{"formula": "ordered VPtS1.5Se2.5", "sg": "P1, no. 1", "case": "Cr substitutional on vanadium (Cr_V) (next to 3 S and 3 Se), 1 in 4", "xc": "BEEF-vdW", "total spin moment m_s of the cell [μ_B]": 4.999, "largest local magnetic moment (spin contribution) [μ_B]": 2.769}
{"formula": "HfPtS2Se2", "sg": "P3m1, no. 156", "case": "As substitutional on Se (As_Se) (next to 3 Pt), 1 in 8", "xc": "rMGGAC", "remark": "doubtful: the moment doesn't fit the electron count, so bands are partly filled on this k-mesh", "total spin moment m_s of the cell [μ_B]": 0.891, "largest local magnetic moment (spin contribution) [μ_B]": 0.178}